CuZnV2O6 [C2] was studied in r2SCAN+U, where its volume equals 11 Å³ per atom. Within DFT-r2SCAN, Y2ZnGeO6 [C2/c] is found to have a volume of 14 Å³ per atom. Within r2SCAN+rVV10, SrCoMoN3 [P21] is found to have a volume of 14 Å³ per atom. AgAlTi2O6 [C2/m] was studied in DFT-r2SCAN, where its volume equals 11 Å³ per atom. Ti2CuSn [I4/mmm] was studied in DFT-r2SCAN, where its volume equals 17 Å³ per atom. CaSc2Si2 [Pmmn] was studied in DFT-r2SCAN, where its volume equals 23 Å³ per atom. Ag2Nb2S5 [Pnma] was studied in r2SCAN+rVV10, where its volume equals 19 Å³ per atom. Within DFT-r2SCAN, NiPd6B [R-3] is found to have a volume of 14 Å³ per atom.